Computed values

crystal	space group	case	functional	remark	result
buckled-dimer Si0.5Ge0.5(100)p(2×2) surface without adsorbates	-	C atom (bonded to 3 H and N; one of 8 alike) of intact adsorbed Hf(NMe2)4, adsorbed at a surface density of 0.82 × 10¹⁴ per cm²	r2SCAN ΔSCF on r2SCAN+rVV10 geometries	not checked against measurements; one random arrangement of the alloy; a bond of the surface opens	core-level C 1s binding-energy shift relative to C bonded to 3 H and N in gaseous Hf(NMe2)4, a mean over 8 such atoms -0.02 eV; initial-state contribution to the C 1s core-level binding-energy shift relative to C bonded to 3 H and N in gaseous Hf(NMe2)4, averaged over 8 such atoms 1.34 eV; final-state part of the C 1s binding-energy shift vs. the mean of 8 C atoms bonded to 3 H and N in gas-phase Hf(NMe2)4 -1.36 eV
Al2AsSb	P-4m2, #115	Cr_i center, ordered alloy	r2SCAN+rVV10	a lower state may be missing	number of unpaired electrons per defect of charge +2 4; number of unpaired electrons per defect of charge +1 5; Cr site-projected magnetic moment inside the PAW augmentation sphere, defect charge +2 3.42 μ_B; Cr site-projected magnetic moment inside the PAW augmentation sphere, defect charge +1 3.68 μ_B
(0001)-oriented β-Si3N4 with 6.0 NH2 and 6.0 NH surface species per nm²	-	band of the bend of NH bonded to two Si (the lower in wavenumber of 2 such; 3 modes per cell) at the reacting site before the step N-H* + HfI4 → N-HfI3* + HI, 1.5 nm² surface cell	r2SCAN+rVV10	not checked against measurements	infrared band strength per cell for out-of-plane polarisation 0.5 km/mol
(001)Si/HfO2 structure	-	O atom (bonded to 3 Hf at 2.03 to 2.16 Å; 4.6 Å from the defect's centre; 4.4 Å into the amorphous HfO2 from the interface) at a Si dangling bond (backed by three Si) with added O (charge -1; 0.1 Å into the amorphous HfO2 from the interface) in a stack	PBEsol ΔSCF on HSE06 geometries	atoms' shifts narrowly missed their lab check; one small model of the interface	oxygen 1s binding energy minus its average over the interior of the amorphous HfO2 lacking the defect -0.55 eV; initial-state component of the O 1s binding-energy shift, referenced to the average peak position inside the pristine a-HfO2 -0.42 eV; final-state shift ΔEFS(O 1s) vs. the mean line inside a-HfO2 without the defect -0.13 eV